MoF5 (space group C2/m) by vdW-DF3-opt2 -> magnetization M 0.0 μB/atom
β-MnS by OFR2 (remark: in its own antiferromagnetic order) -> magnetization M 0.0 μB/atom
NiCr2O4 (space group Fd-3m) by LDA -> magnetization M 0.1 μB/atom; vs measured: saturation moment per atom 0.0471 μB (spinel)
Nb5Ge3 (space group I4/mcm) by SCAN -> magnetization M 0.0 μB/atom